Compound  Functional  Remark  Result
one Na atom on free-standing monolayer graphene with a single C vacancy at 2% biaxial stretching  RPBE on r2SCAN+rVV10 geometries  the same calculation in r2SCAN+rVV10 missed its lab check; the saddle is unconfirmed  transition-state energy of through-layer migration, adatom on the pristine layer as reference 3.92 eV
one In atom on suspended single-layer 1H-WSe2 with a pair of neighbouring V_Se in the upper face  RPBE on r2SCAN+rVV10 geometries  the same calculation in r2SCAN+rVV10 missed its lab check  energy of the most strongly bound site measured from the adatom state on the pristine sheet -1.10 eV